SrCoSi (space group P4/nmm), neutral Si-on-Co antisite, 24-atom cell
functional: MN15-L
density of states within about 0.4 eV of the Fermi energy: 0.642 states/eV per atom